Simulation summary

[r²SCAN] Ba2Cu2Ga (R-3m), (0001) surface (remark: on (0001), with the saddle 0.05 eV below the gas): r2SCAN E_act for surface dissociation of H2 (gas-phase initial state) = 0 eV
[r²SCAN] Ag2HgSnTe2Se2 (C2), (100) surface (remark: on (100), next to Ag and Se): r2SCAN E_act for surface dissociation of H2 (gas-phase initial state) = 1.635 eV, energy of the H2 dissociation transition state with the r2SCAN functional = 1.64 eV
[r²SCAN] Ti4BN2 (Cmcm), (130) surface (remark: on (130), with the saddle 0.29 eV below the gas): r2SCAN E_act for surface dissociation of H2 (gas-phase initial state) = 0 eV
[r²SCAN] Y3InN2 (P63/mmc), (0001) surface (remark: on the Y side of (0001), nearest to Y): r2SCAN E_act for surface dissociation of H2 (gas-phase initial state) = 0.14 eV, energy of the H2 dissociation transition state with the r2SCAN functional = 0.14 eV
[r²SCAN] NaAlSe2 (I4/mcm), (100) surface (remark: on (100), nearest to Al and Se): r2SCAN E_act for surface dissociation of H2 (gas-phase initial state) = 1.999 eV, energy of the H2 dissociation transition state with the r2SCAN functional = 2.00 eV
[r²SCAN] Zr8O2N3 (R-3m), (01-12) surface (remark: on the Zr2N side of (01−12), with the saddle 0.09 eV below the gas): r2SCAN E_act for surface dissociation of H2 (gas-phase initial state) = 0 eV
[r²SCAN] Hf3AlN (Cmcm), (130) surface (remark: on (130), with the saddle 0.48 eV below the gas): r2SCAN E_act for surface dissociation of H2 (gas-phase initial state) = 0 eV
[r²SCAN] InWO4 (P2/c), (100) surface (remark: on (100), next to In): r2SCAN E_act for surface dissociation of H2 (gas-phase initial state) = 1.51 eV, energy of the H2 dissociation transition state with the r2SCAN functional = 1.51 eV, E_FS(H2 dissociation, adjacent fragments, r²SCAN) = 0.93 eV